Calculated properties

- reaction MoF5(g) + 17/8 Si2H6(g) → MoSi2(s) + 1/4 SiF4(g) + 2 SiF2(g) + 51/8 H2(g): CCSD(T) with measured sublimation enthalpies and rev-vdW-DF2's formation energy of the solid reaction enthalpy at 298 K -6.97 eV
- reaction Cu(dmap)2(g) + 2 Al(C2H5)3(g) → Cu(s) + 2 Al(C2H5)2(dmap)(g) + 2 C2H4(g) + H2(g), dmap: 1-dimethylamino-2-propoxide: ωB97M-V with measured sublimation enthalpies (remark: this method missed its lab check) reaction enthalpy at 298 K -3.24 eV